When hexagonal HfAl4C4 (space group P6_3mc) (temperature: 300, doping: 20) is calculated with scattering in proportion to the density of states in r2SCAN with spin-orbit coupling, the thermopower at 300 K for electron doping of 10²⁰ cm⁻³ in the DOS scattering model is -189 uV/K and the p-type Seebeck coefficient S (10²⁰ cm⁻³, 300 K, DOS-proportional scattering) is 186 uV/K. When hexagonal InNbN2 (space group P6_3/mmc) (temperature: 300, doping: 20) is calculated with scattering in proportion to the density of states in r2SCAN with spin-orbit coupling, the thermopower at 300 K for electron doping of 10²⁰ cm⁻³ in the DOS scattering model is -93 uV/K and the p-type Seebeck coefficient S (10²⁰ cm⁻³, 300 K, DOS-proportional scattering) is 81 uV/K.